DFT results

CeFe2Br8 [C2/m] / r²SCAN+U+rVV10 / normalized first moment of the occupied Br 4p projected density of states about the VBM: -1.90 eV
Ag3PoF7 [Cm] / r2SCAN / conduction-band effective mass along a: 1.2 m0 / me*[010]: 1.3 m0
TlAlF4 [P4/mmm] / r2SCAN / Bader volume averaged over Tl sites: 27.1 Å³ / Bader volume averaged over Al sites: 3.0 Å³ / Bader volume averaged over F sites: 13.5 Å³
K2AgFeF6 [R-3] / r²SCAN+U / energy separation to the next valence band of the same spin: 0.18 eV
CaNbO3 [R3c] / r2SCAN / average volume per atom: 12.4 Å³ per atom
Ti3TaN2 [Cmcm] / r2SCAN / absorption cross section per particle volume (C_abs/V) for a small sphere immersed in water, 400 to 700 nm: 15 μm²/μm³ / absorption cross section per particle volume (C_abs/V) for a small sphere immersed in water, 700 to 1350 nm: 6.1 μm²/μm³
V6O7F5 [P1] / r²SCAN+U / CBM effective mass: 2.10 m0
Rb3AlSe3 [C2/m] / r²SCAN+rVV10 / electron density-of-states effective mass: 0.30 m0 / Nc at 300 K: 4.2e+18 per cm³ / gap to the next-higher conduction band: 1.26 eV / effective mass of a hole (m*h): 4.0 m0 / valence band DOS mass: 3.2 m0 / Nv at 300 K: 1.4e+20 per cm³
ScMn3P2 [C2/m] / r2SCAN / average QTAIM charge of Sc: 1.60 e / average QTAIM charge of Mn: 0.39 e / average QTAIM charge of P: -1.38 e
Ti3MnRh4 [P4/mmm] / r2SCAN / distance between the nearest titanium and rhodium atoms: 2.65 Å / distance between the nearest manganese and rhodium atoms: 2.69 Å
Ba2Pd4Sb3P [P-4m2] / r2SCAN / average volume per atom: 23.4 Å³ per atom
TbTi2Ga4 [I4/mmm] / r2SCAN (remark: 4f moments left out) / d ln μ/d ln V of the magnetic moment μ: 1.17 / K: 101 GPa
CuIn2Ga8 [P4/mmm] / r2SCAN / 450 nm reflectance: 85 % / 550 nm reflectance: 84 % / 633 nm reflectance: 86 % / 650 nm reflectance: 86 %
HoIrGe [Pnma] / r2SCAN / holmium 5d occupation number per atom: 2.2 / band center ε_5d − EF of occupied Ho states: -2.83 eV / iridium 5d occupation number per atom: 8.0 / band center ε_5d − EF of occupied Ir states: -2.94 eV / germanium 4s occupation number per atom: 1.3 / band center ε_4s − EF of occupied Ge states: -9.51 eV
LaY2Pd2Al7 [R-3m] / r2SCAN / bulk resistivity times mean free path along the axis where the product is largest: 28.0 ×10⁻¹⁶ Ω m²
Ba4PdSi3 [Pmm2] / r2SCAN / heat of formation: -0.53 eV/atom